Simulation summary

r2SCAN+rVV10//rev-vdW-DF2 run on CH2CHCHCCH2 adsorbed on Mo(111) (remark: the same calculation in rev-vdW-DF2 missed its lab check on binding energies) finished: harmonic-oscillator adsorption free energy at 10 Pa, 200 °C = -2.71 eV, harmonic-oscillator adsorption free energy at 10 Pa, 300 °C = -2.41 eV, harmonic-oscillator adsorption free energy at 10 Pa, 400 °C = -2.11 eV